First-principles data

- Mo2CoNi2Si4 in P-3m1, (10-10)-oriented surface, 13.0 Å thick: SG4 (remark: doubtful: it includes the strain energy of another functional's geometry) surface energy 2.1 J m⁻²
- Sr2Pd in I4/mcm, (100)-oriented surface, 11.1 Å thick: PET-MAD-S 1.6 (machine-learned potential) surface energy 0.4 J m⁻²
- Ag3CuAl3 in I4mm, (110) surface, 6.3 Å film: DFT (r2SCAN) surface energy 1.0 J m⁻²
- Fe6CoPt2Ni in P4mm, (110) surface, 7.7 Å film: hybrid DFT (HSE06) (remark: doubtful: it includes the strain energy of another functional's geometry) surface energy 2.1 J m⁻²
- VCrIrSi in F-43m, (110) surface, 6.2 Å film: DFT (r2SCAN) (remark: doubtful: it includes the strain energy of another functional's geometry) surface energy 2.0 J m⁻²
- Zr2B in R3m, (11-20)-oriented surface, 4.8 Å thick: hybrid DFT (HSE06) (remark: doubtful: it includes the strain energy of another functional's geometry) surface energy 2.2 J m⁻²
- Ta3Nb2C5 in Immm, (001)-oriented surface, 15.7 Å thick: DFT-PBEsol surface energy 3.7 J m⁻²
- Sc3BiS6 in P21/m, (010)-oriented surface, 3.8 Å thick: DFT-PBEsol surface energy 0.4 J m⁻²